Simulation summary

formula & space group & case & theory & result \\
\hline
BaCaAl$_4$O$_8$ & Pm & - & EV93 & median energy of the optical transitions 11.72 eV \\
Ag$_2$Li$_2$TiS$_4$ & I$\bar{4}$2m & +1% uniaxial strain parallel to [001] & r²SCAN & median energy of the optical transitions 4.545 eV; energy relative to the unstrained cell 0.146 meV/atom; uniaxial stress, positive in tension 0.287 GPa \\